| crystal | symmetry | case | functional | remark | result | experiment |
|---|---|---|---|---|---|---|
| orthorhombic MoO3 | - | nanosheet, thickness 1 layer | vdW-DF-cx | - | electron affinity 6.74 eV | MoO3 (Pnma): electron affinity 6.4 eV |
| rhombohedral Sn2CGe(11-20) surface | R3m, #160 | 5.8 Å thick | GGA-PBE | - | ionization energy 4.31 eV | - |
| orthorhombic SnPbS2(010) surface | Amm2, #38 | 8.1 Å thick | rVV10 | - | ionization energy 5.38 eV | - |
| gamma-Nb4N3 | - | N-site O (O_N) (site 1 of 2), 16.7% O-doped | DFT-LDA | - | density of states within about 0.4 eV of the Fermi level 0.375 states/eV per atom | - |
| Zn2SSe | P3m1 | - | PET-OMat-S (machine-learned potential) | - | volume 21.9 Å³ per atom | - |
| SnSSe | - | Se-site As (As_Se) in a sheet, 8.33% As-doped | HSE | - | net spin moment of the cell 1 μB; largest spin moment on one atom 0.184 μB | - |
| hexagonal BiTeCl | P6_3mc, #186 | nanosheet, 3 ML | HSEsol | doubtful | ionization energy 7.45 eV | - |
| tetragonal CrAg3O4Br | P4/nmm, #129 | - | DFT-LDA | - | calculated band gap 0.71 eV | - |
| rhombohedral BiSbSe3 | R3m, #160 | neutral missing Se atom (v_Se) (next to 3 Bi), supercell of 35 atoms | PBE0 | - | calculated widest gap near the Fermi level 1.312 eV; calculated gap between filled and empty levels 1.312 eV | - |
| Au | Fm-3m | (001) surface, 10.3 Å film | revPBE+D3(BJ) | - | surface energy 1.96 J/m² | Au (Fm-3m): mean surface energy 1.4 J/m² (solid-vapor) |
| cubic GaP(110) surface | - | 11.5 Å thick | PET-MAD-S 1.6+D3(BJ) (machine-learned potential) | - | surface energy 1.05 J/m² | surface energy 1.9 J/m² (zinc-blende, (110) face) |
| rhombohedral Bi2Te2Se | R-3m, #166 | nanosheet, 3 ML | r2SCAN+D3(BJ) | - | ionization energy 5.10 eV | - |